crystal, space group, theory, K_0 [GPa]
NbRh8, I4/mmm, MACE-MPA-0 (machine-learned potential), 268
AgCdGaTe3, Cm, DFT-PBEsol, 45
LiNaPb2BrCl5, P1, PET-OMat-S+D3(BJ) (machine-learned potential), 21
La3Rh4Ga2, C2/m, PET-OMat-S (machine-learned potential), 88